Calculated properties

DFT (r2SCAN) run on amorphous ternary oxide containing gallium and zinc in a mole ratio of 2 to 1, O atom (bonded to 3 Ga and 1 Zn; 3.48 Å from the defect) at interstitial H (charge +1; as a hydroxyl; nearest metals Ga at 2.5 Å, Ga at 2.6 Å, Ga at 2.7 Å, Zn at 2.9 Å and Ga at 2.9 Å) (remark: not checked against measurements; a learned potential made the glass; includes a lasting rearrangement of the glass; without the cell's charged background, about 0.2 eV higher per unit of positive charge; with the core hole its sign may differ) finished: O 1s binding energy shift in the initial-state approximation, relative to the O mean in the pristine film = 0.17 eV, O 1s binding energy shift in the initial-state approximation, relative to the same atom without the defect = -0.08 eV
DFT (r2SCAN) run on non-crystalline In2O3, O atom (bonded to 3 In; 3.07 Å from the defect) at interstitial H (charge +1; as a hydroxyl; nearest metals In at 2.6 Å, In at 2.7 Å, In at 2.7 Å, In at 2.9 Å and In at 2.9 Å) (remark: not checked against measurements; a learned potential made the glass; without the cell's charged background, about 0.2 eV higher per unit of positive charge; with the core hole its sign may differ) finished: O 1s binding energy shift in the initial-state approximation, relative to the O mean in the pristine film = -0.23 eV, O 1s binding energy shift in the initial-state approximation, relative to the same atom without the defect = 0.01 eV
DFT (r2SCAN) run on amorphous multicomponent oxide with In, Ga and Zn cations in a mole ratio of 3:2:1, O atom (bonded to 3 In; 2.89 Å from the defect) at an O vacancy with two H 2.1 and 4.1 Å away (charge +2; as one H on metal and a hydroxyl; the missing O was bonded to 1 In and 2 Ga; the metals nearest to the vacant site are Ga at 2.4 Å, In at 2.5 Å, Ga at 2.6 Å, In at 3.2 Å and In at 3.3 Å) (remark: not checked against measurements; a learned potential made the glass; without the cell's charged background, about 0.2 eV higher per unit of positive charge; with the core hole its sign may differ) finished: O 1s binding energy shift in the initial-state approximation, relative to the O mean in the pristine film = 0.17 eV, O 1s binding energy shift in the initial-state approximation, relative to the same atom without the defect = 0.14 eV
DFT (r2SCAN) run on amorphous multicomponent oxide with In, Ga and Zn cations in a mole ratio of 3:1:2, O atom (bonded to 2 In and 1 Ga; 2.70 Å from the defect) at an O vacancy holding two H (charge +2; as one H on metal and a hydroxyl; the missing O was bonded to 1 In and 2 Zn; nearest metals Zn at 1.9 Å, Zn at 2.0 Å, In at 2.1 Å, In at 3.3 Å and Ga at 3.4 Å) (remark: not checked against measurements; a learned potential made the glass; without the cell's charged background, about 0.2 eV higher per unit of positive charge; with the core hole its sign may differ) finished: O 1s binding energy shift in the initial-state approximation, relative to the O mean in the pristine film = -0.39 eV, O 1s binding energy shift in the initial-state approximation, relative to the same atom without the defect = 0.09 eV
DFT (r2SCAN) run on amorphous multicomponent oxide with In, Ga and Zn cations in a mole ratio of 2:1:2, O atom (neighbours Zn at 1.95 Å (which has 5 O), Ga at 1.95 Å (5 O), In at 2.06 Å (6 O); 2.4 Å from the defect) at interstitial H (charge -1; as H on metal; nearest metals Ga at 1.7 Å, In at 1.8 Å, Zn at 3.0 Å, In at 3.0 Å and Zn at 3.1 Å) (remark: not checked against measurements; a learned potential made the glass; usually not the lowest form at this charge; includes a lasting rearrangement of the glass; without the cell's charged background, about 0.2 eV higher per unit of positive charge; with the core hole its sign may differ) finished: O 1s binding energy shift in the initial-state approximation, relative to the O mean in the pristine film = -0.70 eV, O 1s binding energy shift in the initial-state approximation, relative to the same atom without the defect = -0.45 eV
DFT (r2SCAN) run on amorphous Ga-Zn oxide (Ga:Zn = 5:1), O atom (bonded to 3 Ga; 2.79 Å from the defect) at an O vacancy (charge 0; the missing O was bonded to 3 Ga and 1 Zn; nearest metals Ga at 1.4 Å, Ga at 1.8 Å, Zn at 2.6 Å, Ga at 2.8 Å and Ga at 3.5 Å) (remark: not checked against measurements; a learned potential made the glass; includes a lasting rearrangement of the glass; with the core hole its sign may differ) finished: O 1s binding energy shift in the initial-state approximation, relative to the O mean in the pristine film = 0.26 eV, O 1s binding energy shift in the initial-state approximation, relative to the same atom without the defect = 0.15 eV
DFT (r2SCAN) run on amorphous multicomponent oxide with In, Ga and Zn cations in a mole ratio of 2:1:3, O atom (bonded to 2 In, 1 Ga and 1 Zn; 2.83 Å from the defect) at an O vacancy holding one H (charge +1; as H on metal; the missing O was bonded to 3 In; nearest metals In at 2.1 Å, In at 2.2 Å, In at 2.6 Å, Ga at 2.7 Å and Ga at 3.2 Å) (remark: not checked against measurements; a learned potential made the glass; without the cell's charged background, about 0.2 eV higher per unit of positive charge; with the core hole its sign may differ) finished: O 1s binding energy shift in the initial-state approximation, relative to the O mean in the pristine film = 0.05 eV, O 1s binding energy shift in the initial-state approximation, relative to the same atom without the defect = 0.29 eV
DFT (r2SCAN) run on amorphous ternary oxide containing indium and zinc in a mole ratio of 2 to 1, O atom (bonded to 3 In and 1 Zn; to 2 In and 2 Zn without the defect; 2.66 Å from the defect) at an O vacancy (charge +2; the missing O was bonded to 3 In; nearest metals In at 2.0 Å, In at 2.0 Å, In at 2.2 Å, In at 3.4 Å and In at 3.4 Å) (remark: not checked against measurements; a learned potential made the glass; without the cell's charged background, about 0.2 eV higher per unit of positive charge; with the core hole its sign may differ) finished: O 1s binding energy shift in the initial-state approximation, relative to the O mean in the pristine film = -0.06 eV, O 1s binding energy shift in the initial-state approximation, relative to the same atom without the defect = 0.07 eV
DFT (r2SCAN) run on amorphous ternary oxide containing indium and gallium in a mole ratio of 1 to 5, O atom (neighbours Ga at 1.88 Å (which has 3 O), Ga at 1.91 Å (5 O), In at 2.03 Å (6 O); 3.67 Å from the defect) at an O vacancy holding one H (charge -1; as H on metal; the missing O was bonded to 3 Ga; nearest metals Ga at 1.4 Å, Ga at 1.9 Å, Ga at 2.0 Å, Ga at 3.2 Å and Ga at 3.5 Å) (remark: not checked against measurements; a learned potential made the glass; metals trap two of the electrons, and in HSE06 such forms are almost never as stable as charge +1; without the cell's charged background, about 0.2 eV higher per unit of positive charge; with the core hole its sign may differ) finished: O 1s binding energy shift in the initial-state approximation, relative to the O mean in the pristine film = -0.35 eV, O 1s binding energy shift in the initial-state approximation, relative to the same atom without the defect = -0.42 eV
DFT (r2SCAN) run on amorphous In-Ga oxide (In:Ga = 1:2), O atom (bonded to 1 In and 2 Ga; 3.69 Å from the defect) at interstitial H (charge -1; as a hydroxyl; nearest metals Ga at 2.5 Å, In at 2.7 Å, Ga at 2.8 Å, Ga at 3.0 Å and In at 3.1 Å) (remark: not checked against measurements; a learned potential made the glass; metals trap two of the electrons, and in HSE06 such forms are almost never as stable as charge +1; without the cell's charged background, about 0.2 eV higher per unit of positive charge; with the core hole its sign may differ) finished: O 1s binding energy shift in the initial-state approximation, relative to the O mean in the pristine film = -0.32 eV, O 1s binding energy shift in the initial-state approximation, relative to the same atom without the defect = -0.08 eV
DFT (r2SCAN) run on amorphous ternary oxide containing indium and zinc in a mole ratio of 5 to 1, O atom (bonded to 4 In; 3.12 Å from the defect) at an O vacancy (charge 0; the missing O was bonded to 1 In and 2 Zn; nearest metals Zn at 1.6 Å, Zn at 1.6 Å, In at 1.8 Å, In at 3.1 Å and In at 3.6 Å) (remark: not checked against measurements; a learned potential made the glass; with the core hole its sign may differ) finished: O 1s binding energy shift in the initial-state approximation, relative to the O mean in the pristine film = 0.32 eV, O 1s binding energy shift in the initial-state approximation, relative to the same atom without the defect = 0.00 eV
DFT (r2SCAN) run on low-density amorphous structure of InGaZnO4 at 4.75 grams per cubic centimetre, O atom (neighbours Ga at 1.87 Å (which has 4 O), In at 2.07 Å (5 O), In at 2.24 Å (6 O); 1.81 Å from the defect) at an O vacancy (charge +2; the missing O was bonded to 2 In and 1 Ga; nearest metals Ga at 2.1 Å, In at 2.3 Å, In at 3.2 Å, In at 3.2 Å and Zn at 4.0 Å) (remark: not checked against measurements; a learned potential made the glass; includes a lasting rearrangement of the glass; without the cell's charged background, about 0.2 eV higher per unit of positive charge; with the core hole its sign may differ) finished: O 1s binding energy shift in the initial-state approximation, relative to the O mean in the pristine film = 0.44 eV, O 1s binding energy shift in the initial-state approximation, relative to the same atom without the defect = 0.80 eV
DFT (r2SCAN) run on amorphous ternary oxide containing indium and zinc in a mole ratio of 1 to 3, O atom (bonded to 3 In and 1 Zn; to 2 In and 2 Zn without the defect; 3.26 Å from the defect) at an O vacancy holding two H (charge +2; as one H on metal and a hydroxyl; the missing O was bonded to 3 In and 1 Zn; nearest metals Zn at 1.7 Å, In at 2.0 Å, In at 2.6 Å, In at 3.0 Å and In at 3.6 Å) (remark: not checked against measurements; a learned potential made the glass; without the cell's charged background, about 0.2 eV higher per unit of positive charge; with the core hole its sign may differ) finished: O 1s binding energy shift in the initial-state approximation, relative to the O mean in the pristine film = -0.17 eV, O 1s binding energy shift in the initial-state approximation, relative to the same atom without the defect = -0.13 eV
DFT (r2SCAN) run on amorphous ternary oxide containing gallium and zinc in a mole ratio of 1 to 1, O atom (bonded to 3 Ga; 2.68 Å from the defect) at interstitial H (charge +1; as a hydroxyl; nearest metals Ga at 2.4 Å, Zn at 2.4 Å, Ga at 2.7 Å, Ga at 2.7 Å and Zn at 2.9 Å) (remark: not checked against measurements; a learned potential made the glass; includes a lasting rearrangement of the glass; without the cell's charged background, about 0.2 eV higher per unit of positive charge; with the core hole its sign may differ) finished: O 1s binding energy shift in the initial-state approximation, relative to the O mean in the pristine film = 0.08 eV, O 1s binding energy shift in the initial-state approximation, relative to the same atom without the defect = 0.03 eV
DFT (r2SCAN) run on amorphous multicomponent oxide with In, Ga and Zn cations in a mole ratio of 3:1:1, O atom (neighbours Ga at 1.90 Å (which has 4 O), In at 2.08 Å (5 O), In at 2.19 Å (6 O); 2.47 Å from the defect) at interstitial H (charge -1; as H on metal; nearest metals Zn at 1.6 Å, Ga at 1.8 Å, In at 3.1 Å, In at 3.3 Å and In at 3.3 Å) (remark: not checked against measurements; a learned potential made the glass; usually not the lowest form at this charge; without the cell's charged background, about 0.2 eV higher per unit of positive charge; with the core hole its sign may differ) finished: O 1s binding energy shift in the initial-state approximation, relative to the O mean in the pristine film = -0.57 eV, O 1s binding energy shift in the initial-state approximation, relative to the same atom without the defect = -0.58 eV
DFT (r2SCAN) run on amorphous Ga-Zn oxide (Ga:Zn = 1:2), O atom (bonded to 1 Ga and 2 Zn; 3.04 Å from the defect) at an O vacancy (charge 0; the missing O was bonded to 2 Ga and 2 Zn; nearest metals Ga at 1.5 Å, Zn at 1.5 Å, Ga at 1.9 Å, Zn at 2.9 Å and Ga at 3.5 Å) (remark: not checked against measurements; a learned potential made the glass; with the core hole its sign may differ) finished: O 1s binding energy shift in the initial-state approximation, relative to the O mean in the pristine film = -0.87 eV, O 1s binding energy shift in the initial-state approximation, relative to the same atom without the defect = -0.18 eV
DFT (r2SCAN) run on amorphous multicomponent oxide with In, Ga and Zn cations in a mole ratio of 10:1:1, O atom (bonded to 3 In; to 4 In without the defect; 2.44 Å from the defect) at an O vacancy (charge +2; the missing O was bonded to 3 In; nearest metals In at 1.8 Å, In at 2.4 Å, In at 2.5 Å, In at 3.2 Å and In at 3.3 Å) (remark: not checked against measurements; a learned potential made the glass; without the cell's charged background, about 0.2 eV higher per unit of positive charge; with the core hole its sign may differ) finished: O 1s binding energy shift in the initial-state approximation, relative to the O mean in the pristine film = 0.17 eV, O 1s binding energy shift in the initial-state approximation, relative to the same atom without the defect = -0.12 eV
DFT (r2SCAN) run on amorphous In-Ga-Zn oxide (In:Ga:Zn = 2:3:1), O atom (bonded to 3 Ga; 2.72 Å from the defect) at interstitial H (charge +1; as a hydroxyl; nearest metals Ga at 2.3 Å, Ga at 2.5 Å, Ga at 2.5 Å, Ga at 2.9 Å and Zn at 3.0 Å) (remark: not checked against measurements; a learned potential made the glass; includes a lasting rearrangement of the glass; without the cell's charged background, about 0.2 eV higher per unit of positive charge; with the core hole its sign may differ) finished: O 1s binding energy shift in the initial-state approximation, relative to the O mean in the pristine film = 0.21 eV, O 1s binding energy shift in the initial-state approximation, relative to the same atom without the defect = 0.19 eV
DFT (r2SCAN) run on amorphous ternary oxide containing indium and gallium in a mole ratio of 2 to 1, O atom (neighbours Ga at 1.86 Å (which has 4 O), Ga at 1.89 Å (6 O), In at 2.17 Å (6 O)), defect-free, melt-quenched sample 8 (remark: not checked against measurements; a learned potential made the glass) finished: O 1s binding energy shift in the initial-state approximation, relative to the O mean in the pristine film = 0.06 eV
DFT (r2SCAN) run on amorphous multicomponent oxide with In, Ga and Zn cations in a mole ratio of 1:3:2, O atom (bonded to 1 In and 2 Ga; 3.06 Å from the defect) at an O vacancy holding two H (charge 0; as two H on metals; the missing O was bonded to 1 Ga and 3 Zn; nearest metals Zn at 1.7 Å, Zn at 2.0 Å, Ga at 2.3 Å, Zn at 2.9 Å and Ga at 3.2 Å) (remark: not checked against measurements; a learned potential made the glass; with the core hole its sign may differ) finished: O 1s binding energy shift in the initial-state approximation, relative to the O mean in the pristine film = -0.41 eV, O 1s binding energy shift in the initial-state approximation, relative to the same atom without the defect = -0.90 eV
DFT (r2SCAN) run on amorphous In-Ga-Zn oxide (In:Ga:Zn = 1:4:1), O atom (bonded to 3 Ga and 1 Zn; 2.35 Å from the defect) at interstitial H (charge -1; as H on metal; nearest metals In at 1.8 Å, Ga at 2.2 Å, Ga at 2.5 Å, Ga at 2.7 Å and In at 2.8 Å) (remark: not checked against measurements; a learned potential made the glass; usually not the lowest form at this charge; includes a lasting rearrangement of the glass; without the cell's charged background, about 0.2 eV higher per unit of positive charge; with the core hole its sign may differ) finished: O 1s binding energy shift in the initial-state approximation, relative to the O mean in the pristine film = 0.32 eV, O 1s binding energy shift in the initial-state approximation, relative to the same atom without the defect = 0.20 eV
DFT (r2SCAN) run on amorphous Ga2O3, O atom (neighbours Ga at 1.83 Å (which has 4 O), Ga at 1.86 Å (4 O), Ga at 1.92 Å (5 O)), defect-free, quenched sample 5 (remark: not checked against measurements; a learned potential made the glass) finished: O 1s binding energy shift in the initial-state approximation, relative to the O mean in the pristine film = 0.23 eV